According to hybrid DFT (HSE06), a pair made of Sc incorporated on the Hf sublattice and interstitial Cu in monoclinic hafnium dioxide (charge +1, spin 1/2, about C1 symmetry, nucleus: Cu with 4 O at 1.90 to 1.93 Å, 1 Sc at 2.51 Å and 1 Hf at 2.59 Å, part of the defect and with the most spin) (remark: transition-metal guests' couplings missed their lab check; much of the isotropic part may be the PAW potential's error; the orbital term is left out, and may be large) has a principal ⁶³Cu hyperfine value (smallest in size) of -105 MHz, a principal ⁶³Cu hyperfine value (middle in size) of -110 MHz, a principal ⁶³Cu hyperfine value (largest in size) of -889 MHz and a core-polarization part of the isotropic ⁶³Cu hyperfine coupling of -195 MHz.